## silicon (111) with a full monolayer of OH, one on each top-layer atom, etch step (*Si)3Si(OH) + HBr(g) → (*Si)3SiBr + H2O(g) (HBr replacing OH), 1.15 nm² supercell
rev-vdW-DF2//r2SCAN+rVV10 results
remark: r2SCAN+rVV10 missed its lab check on barriers; a higher saddle may lie on the way; the saddle covers only a later part of the step; the saddle covers only part of the step
reverse barrier from the adsorbed products: 0.38 eV

## α-quartz SiO$_{2}$(0001) slab at a geminal hydroxyl coverage of 9.7 OH/nm², etch step (*O)2SiF(OH) + HF(g) + NH3(g) → (*O)2SiF2 + H2O(g) + NH3(g) (HF replacing OH, with NH3 as the proton's relay), 1.44 nm² supercell
HSE06-D3(BJ)//r2SCAN+rVV10 with a CCSD(T) cluster correction results
remark: r2SCAN+rVV10 missed its lab check on barriers; a higher saddle may lie on the way; the saddle covers only a later part of the step; the saddle covers only part of the step; the saddle may be that of another motion
energy barrier for the reverse reaction, starting from an intermediate: 0.40 eV

## clean ($\bar{1}$11) facet of m-HfO$_{2}$, ligand transfer O* + BF3 → O-BF2* + F*, which hands F to a top Hf atom (originally bonded to 6 O), surface unit cell of 1.31 nm²
ωB97M-V//r2SCAN+rVV10 results
remark: not checked against measurements; a higher saddle may lie on the way; the saddle covers only a later part of the step; the saddle covers only part of the step
activation barrier in the reverse direction: 0.01 eV

## regular Si-O bond near the interface of SiO2 on Si(001), 0.7 Å into the amorphous SiO2 from interface 1, total charge 0, reaction: among the atoms of Si-O + H2O, a step that breaks O-H and forms Si-O and O-H
r²SCAN results
remark: one path at one site in one model; a more direct path may be much lower; not checked against measurements
energy of the transition state relative to the final state: 0.36 eV

## a Si dangling bond (backed by two Si and one O) near the interface of HfO2/SiO2 on Si(001), 0.6 Å into the Si from interface 1, the upper (001) face of Si against SiO2, total charge 0, reaction: Si-H + HCl → Si-Cl + H2
r2SCAN+rVV10 results
remark: one path at one site in one model; the products have a lower arrangement; not checked against measurements
energy of the transition state relative to the final state: 1.94 eV
energy of the final state relative to the initial state: 0.65 eV

## H-precovered GaN(0001), reaction GaCH3(g) + H* → GaH(CH3)* (insertion in a surface bond) at a surface Ga atom, H coverage of 3/4 monolayer, surface supercell of 1.05 nm²
rev-vdW-DF2//r2SCAN+rVV10 results
remark: not checked against measurements; other bonds change too
ΔE‡_rev: 1.19 eV

## Si dangling bond with back-bonds to two Si and one O near the interface between SiO$_{2}$ and Si$_{0.75}$Ge$_{0.25}$(001) pseudomorphic to Si, 0.7 Å into the Si0.75Ge0.25 from interface 2, total charge 0, reaction: Si-H + H′2 → Si-H′ + HH′
r²SCAN results
remark: one path at one site in one model; the products have a lower arrangement; the same calculation in HSE06 missed its lab check
energy of the transition state relative to the final state: 1.34 eV
energy of the final state relative to the initial state: 0.14 eV

## Si$_{4}$O$_{5}$N$_{2}$ layer on Si(001), Si dangling bond (backed by three Si, a model of the Pb1 centre) near the interface, 1.0 Å into the Si from interface 2, total charge 0, reaction: Si-H → bare Si + H in a nearby bond
r²SCAN results
remark: one path at one site in one model; the products have a lower arrangement; the same calculation in HSE06 missed its lab check
energy of the transition state relative to the final state: 0.34 eV
energy of the final state relative to the initial state: 2.08 eV

## clean Ge(001)-(2×1) under −3.0% biaxial strain, reaction BH3(g) → BH2* + H* (dissociative adsorption) at the two atoms of one dimer (bare Ge and bare Ge), surface cell area 2.41 nm²
rev-vdW-DF2//r2SCAN+rVV10 results
remark: r2SCAN+rVV10 missed its lab check on barriers; other bonds change too
ΔE‡_rev: 0.20 eV

## N dangling bond bonded to two Ga and one Al, close to the interface of Si$_{3}$N$_{4}$ on polar Al$_{0.25}$Ga$_{0.75}$N faces, 1.0 Å into the Al0.25Ga0.75N from interface 2, the N face, (000-1), of Al0.25Ga0.75N against Si3N4, total charge 0, reaction: N• + H2 → N-H + H
HISS results
remark: one path at one site in one model; the dangling bond's spin starts on another atom; the bonds that change differ from those named; the released atom ends up bonded, not free; an end point may not be fully relaxed; more than one step, with one saddle converged; the path dips below its end; not checked against measurements
energy of the transition state relative to the final state: 0.67 eV

## regular N atom near the interface of nitrided SiO2 on the polar faces of 4H-SiC, 1.1 Å into the amorphous SiO2 from interface 1, the Si face, (0001), of 4H-SiC against nitrided SiO2, total charge +1, reaction: H in a bond of the channel → H on the interface's N
r²SCAN results
remark: one path at one site in one model; the products have a lower arrangement; not checked against measurements
energy of the transition state relative to the final state: 1.22 eV
energy of the final state relative to the initial state: -0.75 eV

## Si0.5Ge0.5(100)-(2×1), with one H on each dimer atom, etch step (*Si)Ge(OH)3 + H2O(g) → *SiH + Ge(OH)4(g) (H2O breaking the last Ge-Si back bond; once the site has reacted with 2 H2O), at the Ge that starts bonded to O at 1.78, O at 1.79, O at 1.80 and Si at 2.39 Å, whose 2.39 Å bond breaks, 1.22 nm² cell
rev-vdW-DF2//r2SCAN+rVV10 results
remark: r2SCAN+rVV10 missed its lab check on barriers; a higher saddle may lie on the way; may include the relief of strain in an etched pit; one random arrangement of the alloy; the saddle covers only part of the step
reverse barrier from the adsorbed products: 1.67 eV